| compound | symmetry | functional | net magnetization [Bohr magnetons per atom] |
|---|---|---|---|
| CuNa$_2$P | Cmcm | HSE06 | 0.00 |